DFT results

We ran evGW@r²SCAN on BaSrO4 (space group C2/m) (at 4 GPa) and found that its strong-absorption onset (α = 10 μm⁻¹) is 6.685 eV, its optical reflectance for 589 nm light is 8.339 %, its n(589 nm) is 1.812, its extinction coefficient at 589 nm is 0.000, its n(193 nm) is 2.099 and its extinction coefficient at 193 nm is 0.075. When Ba₃SiO (space group Pm-3m) is calculated with r²SCAN, the longitudinal wave velocity of the polycrystalline aggregate is 4.033 km s⁻¹, the transverse wave speed c_T in a polycrystalline solid is 2.366 km s⁻¹ and the Debye temperature (elastic) is 249.2 K. We ran HSE06 on Ba₂SrIn₂As₄ (space group C2/m) and found that its theoretical band gap E_g is 0.81 eV. We ran r²SCAN on Ti₃Mo₂C₂N₃ (space group R3m) (at 16 GPa) and found that its mean density of states in a window of roughly ±0.2 eV centred on E_F is 0.395 states/eV per atom.